Calculated properties

Task: estimate the ωB97M(2) with measured sublimation enthalpies result for the reaction RuCl4(g) + 2/3 Al(CH3)3(g) → Ru(s) + 2/3 AlCl3(g) + 2 CH3Cl(g), per Ru atom deposited (remark: the same calculation in ωB97M-V missed its lab check).
Answer: Δ_rH(298 K) -4.05 eV

Task: estimate the r²SCAN with semicore states result for an O atom (bonded to 2 Ga and 1 Zn at 1.84 to 2.03 Å) in amorphous-phase InGaZnO4 (undefected host, quenched structure no. 8) (remark: such values missed their lab check; a learned potential made the glass).
Answer: ¹⁷O quadrupolar coupling constant C_Q -3.46 MHz